## orthorhombic AcSBr (Pbca, #61)
HSE results
calculated Eg: 4.08 eV

## SrLa3Ga4Al2 (Pmmn)
r2SCAN, with faces that a learned potential relaxed and DFT didn't results
nanoparticle formation energy ΔEf at a size of 5 nm, using slab models relaxed only with a machine-learned interatomic potential: -0.455 eV atom⁻¹

## H3C–Si–NH–Si–H dimers at +2% strain
VASP (PBE, initial state) results
right-atom Si 2p BE shift: 0.20 eV

## tetragonal lanthanum oxychloride
DD-r2SCANH with spin-orbit coupling results
calculated Eg: 6.67 eV